Crystal & Space group & Theory & D$_{calc}$ [g/cm3] & Mean nearest-neighbour distance [Å] & Unit-cell edge length a [Å] & Shortest Al nearest-neighbor distance [Å] & lab value \\
\hline
AlSb & Pa-3 & PBEsol & 4.650 & 2.652 & 7.518 & 2.652 & AlSb (sphalerite, F-43m): density 4.218 g/cm³ \\